cubic copper (space group Fm-3m), Cd substituting for Cu at an extrinsic stacking fault (ESF) on (111) by RPBE on r2SCAN geometries (remark: not checked against measurements) => segregation energy (on the site nearest the fault plane, negative if bound) -0.021 eV, segregation energy (on the lowest site near the fault, negative if bound) -0.024 eV
cubic niobium (space group Im-3m), Bi substituting for Nb at the unstable stacking fault for 1/2[1-11] slip on (110) by PBEsol on r2SCAN geometries (remark: not checked against measurements) => segregation energy (on the site nearest the fault plane, negative if bound) -0.051 eV
hexagonal ruthenium (space group P6_3/mmc), Zr substituting for Ru at the (10-12) coherent twin boundary by r²SCAN (remark: not checked against measurements) => segregation energy (on the tighter site in the fault plane, negative if bound) 0.263 eV, segregation energy (on the lowest site near the fault, negative if bound) -1.050 eV
cubic iridium (space group Fm-3m), Ir-site Ca at the (111) ISF by r²SCAN (remark: not checked against measurements) => segregation energy (on the site nearest the fault plane, negative if bound) -0.451 eV
Os (space group P63/mmc), Ir on Os's site at the I2 stacking fault on (0001) by PBEsol on r2SCAN geometries (remark: not checked against measurements) => segregation energy (on the site nearest the fault plane, negative if bound) -0.178 eV
RuAl (space group Pm-3m), Ga on Al's site at the antiphase boundary on (110), with a shift of 1/2[1-11], after sliding sideways from the ideal structure by RPBE on r2SCAN geometries (remark: not checked against measurements) => segregation energy (on the site nearest the fault plane, negative if bound) -0.081 eV
cubic nickel monoaluminide (space group Pm-3m), Pt_Ni at the (112) APB, one half-crystal displaced by 1/2[11-1] relative to the other by r²SCAN (remark: not checked against measurements) => segregation energy (on the site nearest the fault plane, negative if bound) -0.338 eV
cubic silicon carbide (space group F-43m), C-site Si at the (111) ISF, charge state 0 by HSE06 on r2SCAN geometries (VASP) (remark: not checked against measurements) => segregation energy (on the site nearest the fault plane, negative if bound) -0.007 eV, segregation energy (on the lowest site near the fault, negative if bound) -0.018 eV
ZnSe (space group F-43m), Al on Zn's site at the coherent twin boundary on (111), a rotation twin, charge +1 by r²SCAN (remark: not checked against measurements) => segregation energy (on the site nearest the fault plane, negative if bound, from the side of the polar fault on which the guest's energy is lower) 0.006 eV, segregation energy (on the lowest site near the fault, negative if bound, from the side of the polar fault on which the guest's energy is lower) -0.009 eV
AlN (space group P63mc), Ti on Al's site at the inversion domain boundary of the type IDB* on (10-10), charge +1 by HSE06 on r2SCAN geometries (remark: not checked against measurements) => segregation energy (on the site nearest the fault plane, negative if bound) -0.031 eV, segregation energy (on the lowest site near the fault, negative if bound) -0.072 eV
Si (space group Fd-3m), As on Si's site at the coherent twin boundary on (111), charge 0, with its carrier, as in a heavily doped crystal by HSE06 on r2SCAN geometries (VASP) (remark: not checked against measurements; the cell has little or no gap) => segregation energy (on the site nearest the fault plane, negative if bound) -0.015 eV, segregation energy (on the lowest site near the fault, negative if bound) -0.026 eV
cubic germanium (space group Fd-3m), B substituting for Ge at the (111) coherent twin boundary, charge state -1 by HSE06 on r2SCAN geometries (VASP) (remark: not checked against measurements) => segregation energy (on the site nearest the fault plane, negative if bound) 0.064 eV, segregation energy (on the lowest site near the fault, negative if bound) 0.003 eV
S-substituted IrSi(011) (Si-terminated, one Si → S, site depth 1.5 Å), b < a < c setting, S relaxes off-site by BEEF-vdW on rescaled rev-vdW-DF2 geometries (remark: the same calculation in rev-vdW-DF2 missed its lab check on pure metals; reference state: a whole plane shifted sideways, so it may depend on the slab's size) => segregation energy (from the like site 4.5 Å deep, negative if this site is favored) -0.51 eV
cubic tungsten (space group Im-3m), Co substituting for W at the (112) coherent twin boundary by RPBE on r2SCAN geometries (remark: not checked against measurements) => segregation energy (on the site nearest the fault plane, negative if bound) -0.006 eV, segregation energy (on the lowest site near the fault, negative if bound) -0.458 eV
cubic indium phosphide (space group F-43m), Cd_In at the (110) APB, after shear displacement parallel to the boundary plane, starting from the ideal structure, defect charge q = -1 by PBEsol on r2SCAN geometries (remark: not checked against measurements; the reference site may not be converged) => segregation energy (on the site nearest the fault plane, negative if bound) 0.114 eV, segregation energy (on the lowest site near the fault, negative if bound) -0.070 eV
substitutional Sn on the Rh site 0.5 Å below the Si-terminated (011) surface of MnP-type RhSi, b < a < c setting, Sn relaxes off-site by r2SCAN+rVV10 on rescaled rev-vdW-DF2 geometries (remark: the same calculation in rev-vdW-DF2 missed its lab check on pure metals; reference state: a whole plane shifted sideways, so it may depend on the slab's size) => segregation energy (from the like site 3.3 Å deep, negative if this site is favored) -1.61 eV